DFT results

[r2SCAN+rVV10] Si3O4N2H2 in I-42d, #122: formation energy = -2.01 eV/atom